Computed values

We ran DFT (PBEsol) on a neutral Ge vacancy (site 2 of 2) in SnGe5N8 in I-4 (28-atom cell, from the pure elements) and found that its defect formation energy is 7.69 eV. We ran SevenNet-l3i5 (machine-learned potential) on a neutral Sn vacancy in Ag2CoSn3Se8 in R-3m (28-atom cell, from the pure elements) and found that its defect formation energy is 2.45 eV. When a neutral vacancy on the Ba sublattice (site 1 of 3) in trigonal Ba₃MgTaNbO₉ in P3m1, trigonal (30-atom cell, from the pure elements) is calculated with PET-OMat-S (machine-learned potential), the defect formation energy is 8.25 eV. We ran vdW-DF2 on a neutral vacancy on the Au sublattice (site 4 of 5) in tetragonal intermetallic Au₁₄AgAl in P4/mmm, tetragonal (32-atom cell, from the pure elements) (remark: doubtful: it includes the strain energy of another functional's geometry) and found that its defect formation energy is -0.98 eV. When a neutral Al-on-Sb antisite in In3AlP3Sb in Pm (32-atom cell, from the pure elements) is calculated with r²SCAN+D4, the defect formation energy is 1.75 eV. When a neutral vacancy on the Sb sublattice in orthorhombic magnesium platinum antimonide (Mg₂Pt₅Sb) in Pbam, orthorhombic (32-atom cell, from the pure elements) is calculated with hybrid DFT (HSE06) (remark: doubtful: it includes the strain energy of another functional's geometry), the defect formation energy is 2.10 eV. We ran r²SCAN+SOC on a neutral vacancy on the Sn sublattice in trigonal intermetallic La₃RhIn₃Sn₂ in P31m, trigonal (27-atom cell, from the pure elements) (remark: doubtful: it includes the strain energy of another functional's geometry) and found that its defect formation energy is 1.82 eV. We ran optB88-vdW on a neutral Pt self-interstitial in trigonal platinum palladium fluoride (Pt₂PdF₉) in P321, trigonal (36-atom cell, from the pure elements) (remark: doubtful: it includes the strain energy of another functional's geometry) and found that its defect formation energy is 1.48 eV. We ran DFT (PBEsol) on a neutral Ba self-interstitial in tetragonal intermetallic Ba₂PtZn₃Ga₄ in P-4m2, tetragonal (30-atom cell, from the pure elements) (remark: doubtful) and found that its defect formation energy is 2.77 eV. When a neutral vacancy on the Ir sublattice (site 3 of 4) in tetragonal intermetallic Ti₂Ir₉Ni in P4/mmm, tetragonal (48-atom cell, from the pure elements) is calculated with PET-OMAD-S (machine-learned potential), the defect formation energy is 2.41 eV. We ran r²SCAN+SOC on a neutral vacancy on the Ge sublattice (next to 2 Ni and 7 Pt) in monoclinic platinum nickel germanide (Pt₅NiGe₃) in Cm, monoclinic (27-atom cell, from the pure elements) (remark: doubtful: it includes the strain energy of another functional's geometry) and found that its defect formation energy is 2.17 eV. We ran HSE06+D3(BJ) on a neutral S interstitial in BSF in Amm2 (24-atom cell, from the pure elements) (remark: doubtful: it includes the strain energy of another functional's geometry) and found that its defect formation energy is 0.96 eV. We ran DFT (r2SCAN) on a neutral vacancy on the Cu sublattice in monoclinic intermetallic La₂Ir₂Cu in C2/m, monoclinic (30-atom cell, from the pure elements) and found that its defect formation energy is 1.01 eV. We ran BEEF-vdW on a neutral vacancy on the Sc sublattice in C15 ScCo₂ (24-atom cell, Sc-rich) and found that its defect formation energy is 2.63 eV. We ran SevenNet-l3i5 (machine-learned potential) on a neutral H interstitial in rhombohedral tantalum aluminum carbide (Ta₂AlC) in R3m, rhombohedral (28-atom cell, from the pure elements) and found that its defect formation energy is -0.33 eV. When a neutral O interstitial in trigonal thallium nickel gallium fluoride (TlNiGaF₆) in P312, trigonal (27-atom cell, from the pure elements) is calculated with r²SCAN+rVV10, the defect formation energy is 2.09 eV.